Simulation summary

Crystal  Space group  Method  Density [g/cm³]  Energy above competing phases [meV/atom]  Cohesive energy [eV/atom]
Ba3Ir(CN)3  #167  DFT (r2SCAN)  5.22  100  5.73